Computed values

DD-PBE0 on HSE06 geometries predicts that Al on C's site next to interstitial C in C (Fd-3m) (charge 0, spin 1/2, about C1 symmetry, nucleus: C with 4 C at 1.52 to 1.56 Å, 2.26 Å from the atom with the most spin) has an isotropic HFCC for ¹³C of 39.4 MHz, a dipolar part of the ¹³C hyperfine interaction, (A∥ − A_iso)/2 of 3.92 MHz and a N↑ − N↓ in the atom's Voronoi cell of 0.034 electrons.